Simulation summary

compound; system; functional; remark; result
Si(100)-(2×1):Br with one Br per dimer atom; etch step (*Si)2(*SiBr)SiBr + Cl2(g) → (*Si)2SiBrCl + *SiBrCl (Cl2 breaking the Si-Si dimer bond), A_cell = 1.18 nm²; transition-state theory on HSE06-D3(BJ)//r2SCAN+rVV10 with a ωB97M-V cluster correction; "r2SCAN+rVV10 missed its lab check on barriers; a lower path may exist"; "log10 of the rate of crossing the barrier in s⁻¹ (from the gas at 1 Torr, per free site, 25 °C) -16.8; log10 of the rate of crossing the barrier in s⁻¹ (from the gas at 1 Torr, per free site, 250 °C) -8.5; log10 of the rate of crossing the barrier in s⁻¹ (from the gas at 1 Torr, per free site, 600 °C) -4.0; log10 of the rate constant of crossing the barrier in s⁻¹ (from the adsorbed state, 25 °C) -9.8; log10 of the rate constant of crossing the barrier in s⁻¹ (from the adsorbed state, 250 °C) -0.6"
hydroxylated α-cristobalite SiO₂(101) (single silanols, 4.9 OH/nm²); reaction O-H* + BF3 → O-BF2* + HF (first ligand exchange), A_cell = 1.63 nm²; transition-state theory on HSE06-D3(BJ)//r2SCAN+rVV10 with a CCSD(T) cluster correction; r2SCAN+rVV10 missed its lab check on barriers; "log10 of the rate of crossing the barrier in s⁻¹ (from the gas at 1 Torr, per free site, 100 °C) -1.5; log10 of the rate of crossing the barrier in s⁻¹ (from the gas at 1 Torr, per free site, 200 °C) -1.1; log10 of the rate of crossing the barrier in s⁻¹ (from the gas at 1 Torr, per free site, 300 °C) -0.8; log10 of the rate of crossing the barrier in s⁻¹ (from the gas at 1 Torr, per free site, 400 °C) -0.6; log10 of the rate constant of crossing the barrier in s⁻¹ (from the adsorbed state, 100 °C) 2.5; log10 of the rate constant of crossing the barrier in s⁻¹ (from the adsorbed state, 200 °C) 4.5"
Ge(111) with a single hydrogen atom chemisorbed on each first-layer germanium atom; etch step (*Ge)3GeCl + Cl2(g) → (*Ge)2GeCl2 + *GeCl (Cl2 breaking the Ge-Ge back bond), A_cell = 1.25 nm²; transition-state theory on r2SCAN+rVV10; "this method missed its lab check on barriers; a lower path may exist"; "log10 of the rate of crossing the barrier in s⁻¹ (from the gas at 1 Torr, per free site, 25 °C) -6.7; log10 of the rate of crossing the barrier in s⁻¹ (from the gas at 1 Torr, per free site, 250 °C) -2.7; log10 of the rate of crossing the barrier in s⁻¹ (from the gas at 1 Torr, per free site, 600 °C) -0.4; log10 of the rate constant of crossing the barrier in s⁻¹ (from the adsorbed state, 25 °C) -0.7; log10 of the rate constant of crossing the barrier in s⁻¹ (from the adsorbed state, 250 °C) 4.9; log10 of the rate constant of crossing the barrier in s⁻¹ (from the adsorbed state, 600 °C) 7.8"